Computed values

compound, space group, theory, result
Sc3RhPdGa3Ge, P-6, r²SCAN, interband ε2 (3 eV) 16; interband ε2 (5 eV) 8.1
Sc2RhCu, Pmma, r²SCAN, interband ε2 (0.5 eV) 63; interband ε2 (0.75 eV) 36; interband ε2 (1 eV) 31; interband ε2 (1.25 eV) 26; interband ε2 (1.5 eV) 17; interband ε2 (2 eV) 8.6